Computed values

Crystal, Symmetry, System, Method, Remark, Result
InGa₂P₃, No. 6, "Te_P center (site 6 of 6), 1 of 12 replaced", r2SCAN+D4+SOC, doubtful, substitutional energy 1.46 eV
In₂Ga₃AlSb₆, No. 115, "Ge_Sb center (site 1 of 3), 1 of 12 replaced", r²SCAN, -, lattice parameter a 4.416 Å; c-axis length 18.74 Å; average of the 4 shortest interatomic distances from the doping site 2.493 Å; relative change in volume per atom -1.799 %
chalcopyrite CuAlSe2, I-42d, "Ir substituting for Al, 1 in 10", PBEsol, doubtful, total spin moment per cell 0.243 μB; largest on-site spin moment 0.099 μB
calcium tungstate (CaWO₄), No. 141, "(100) surface plane, 11.0 Å thick film", HSE06, -, conduction band minimum below the vacuum level 2.67 eV
CoCrAs₂, No. 31, -, LDA, -, calculated energy gap 0.00 eV
Sc₄Ru₃Co, No. 139, "Hᵢ× center, 32-atom supercell, referenced to the pure elements", PBEsol, -, formation energy E_f -0.87 eV
LaHfGe₃, No. 194, -, PBEsol, -, N(E) within ~0.2 eV of EF 0.232 states/eV per atom; polycrystalline shear modulus in the Voigt-Reuss-Hill approximation 63.02 GPa; VRH Young's modulus 155.9 GPa; elastic constant C11 195.3 GPa; elastic constant C12 66.01 GPa; elastic constant C13 50.56 GPa
LiAlSi₂O₆, No. 21, "Alᵢ× center, 40-atom supercell, referenced to the pure elements", r2SCAN+D3(BJ)-ATM, -, formation energy E_f 4.07 eV
RhPt₅Zn₆, No. 10, "V_Zn× center (next to 7 Pt, 1 Rh and 4 Zn), 24-atom supercell, referenced to the pure elements", TM, doubtful: it includes the strain energy of another functional's geometry, formation energy E_f 2.53 eV
rubidium metavanadate (RbVO₃), No. 57, "(010) surface plane, 17.0 Å thick film", HSE06, -, IP 7.29 eV
CrPt₂Al, No. 123, "V_Al× center, 32-atom host supercell", MS1, -, N(E) within ~0.4 eV of EF 0.504 states/eV per atom; spin polarisation near the Fermi level 38.20 %; total spin moment per cell 30.15 μB; largest on-site spin moment 3.417 μB
KInO₂, No. 194, "(112̄0) surface plane, 6.6 Å thick film", HISS, -, IP 5.58 eV